Computed values

crystal; symmetry; case; functional; result
hexagonal ordered LaTe₀.₅S₀.₅; P6₃/mmc, No. 194; -; LAK; N(E) within ~0.2 eV of EF 0.325 states/eV per atom
hexagonal HfTaCSb; P6₃mc, No. 186; -; LDA; N(E) within ~0.2 eV of EF 0.300 states/eV per atom
Zr3Co4Zn; R-3m; -; PBEsol; "N(E) within ~0.2 eV of EF 0.587 states/eV per atom; DOS spin polarization near EF 26.87 %; G_Hill 57.32 GPa; Young's modulus (Voigt–Reuss–Hill average) 153.7 GPa; C11 245.6 GPa; C12 124.4 GPa"
cubic Mn-Pb compound MnPb; P2₁3, No. 198; -; LDA; "N(E) within ~0.2 eV of EF 0.762 states/eV per atom; DOS spin polarization near EF -48.95 %; maximum site-projected spin moment 4.163 Bohr magnetons"
monoclinic MoTiCN; P2/m, No. 10; -; PBEsol; "N(E) within ~0.2 eV of EF 0.458 states/eV per atom; G_Hill 190.2 GPa; Young's modulus (Voigt–Reuss–Hill average) 477.5 GPa; polycrystalline Poisson's ratio ν (Hill average) 0.255; isotropic aggregate VP 8.943 km s⁻¹; transverse elastic wave velocity in the polycrystal 5.128 km s⁻¹"
tetragonal Ti-Sn compound TiSn; I4/mmm, No. 139; -; SG4; "N(E) within ~0.2 eV of EF 0.949 states/eV per atom; Fermi-surface average of vF 3.178 10⁵ m/s"
orthorhombic Ag-Ni compound AgNi₅; Pmmm, No. 47; on the lattice of AgCu5; HSE06; "N(E) within ~0.2 eV of EF 0.293 states/eV per atom; DOS spin polarization near EF -23.44 %; maximum site-projected spin moment 0.974 Bohr magnetons"
tetragonal TiTaN (titanium tantalum nitride); P4/mmm, No. 123; -; PBEsol; "N(E) within ~0.2 eV of EF 0.365 states/eV per atom; Fermi-surface average of vF 3.781 10⁵ m/s; polarization-averaged intraband plasma energy 4.298 eV; ħω_p,ab 4.470 eV; intraband plasma frequency ωp (E ∥ c) 3.932 eV; mean ρ0 × λ over crystal directions 13.19 10⁻¹⁶ Ω m²"